Simulation summary

CCSD(T)//ωB97X-D3(BJ) gives gas-phase negative ion formation via e⁻ + SiF3(NH3) → SiF2(NH3) + F⁻ (remark: not checked against measurements) a reaction threshold energy from thermochemistry at 0 K of 0.93 eV. r²SCAN-D4//ωB97X-D3(BJ) gives the gas-phase dissociative electron attachment e⁻ + ReOCl2 → ReOCl⁻ + Cl (remark: not checked against measurements) a reaction threshold energy from thermochemistry at 0 K of 2.49 eV. ωB97M-V//ωB97X-D3(BJ) gives the gas-phase ion-pair formation e⁻ + Te(SiMe3)F → Te(SiMe3)⁺ + F⁻ + e⁻ (remark: not checked against measurements) a reaction threshold energy from thermochemistry at 0 K of 7.99 eV. r²SCAN-D4//ωB97X-D3(BJ) predicts that the gas-phase dissociative electron attachment e⁻ + GeH(OH)3 → GeH(OH)2⁻ + OH (remark: not checked against measurements) has a reaction threshold energy from thermochemistry at 0 K of 2.50 eV. CCSD(T)//ωB97X-D3(BJ) predicts that the gas-phase dissociative ionization e⁻ + GaMe(PH3) → Ga(PH3)⁺ + CH3 + 2 e⁻ (remark: not checked against measurements) has a reaction threshold energy from thermochemistry at 0 K of 7.95 eV. CCSD(T)//ωB97X-D3(BJ) predicts that I⁺ fragment ion production via e⁻ + GaBr2I → GaBr2 + I⁺ + 2e⁻ in the gas phase (remark: not checked against measurements) has a reaction threshold energy from thermochemistry at 0 K of 13.10 eV. CCSD(T)//ωB97X-D3(BJ) predicts that the gas-phase dissociative electron attachment e⁻ + ZrF3Cl → ZrF2Cl + F⁻ (remark: not checked against measurements) has a reaction threshold energy from thermochemistry at 0 K of 3.32 eV. B2GP-PLYP-D3(BJ)//ωB97X-D3(BJ) predicts that the gas-phase dissociative electron attachment e⁻ + MgCpBr → MgCp + Br⁻ (remark: not checked against measurements) has a reaction threshold energy from thermochemistry at 0 K of 1.02 eV.